crystal & symmetry & case & theory & remark & quadrupole interaction constant eQV_zz/h for zirconium-91 [MHz] & integrated spin magnetization in the atom's Voronoi volume [electrons] \\
\hline
monoclinic zirconium(IV) oxide & P21/c & complex of a carbon-for-oxygen substitution and a silicon-for-zirconium substitution, charge +1, spin 1/2, on the O site with 4 Zr at a mean 2.21 Å, about C1 symmetry, nucleus: Zr with 7 O at 2.02 to 2.41 Å, 3.39 Å from the atom with the most spin & r²SCAN on HSE06 geometries & this charge is never the stable one & -37.8 & 0.007 \\
ordered Hf0.5Zr0.5O2 & Pc & complex of a carbon-for-oxygen substitution and a gallium-for-hafnium substitution, polar orthorhombic phase, Hf and Zr in alternate (001) planes, charge 0, spin 1/2, on the O site with 2 Hf and 1 Zr at a mean 2.11 Å, about C1 symmetry, nucleus: Zr with 7 O at 2.03 to 2.83 Å and 1 C at 2.31 Å, 2.31 Å from the atom with the most spin & DD-PBE0 on HSE06 geometries & this charge is never the stable one & 23.5 & -0.001 \\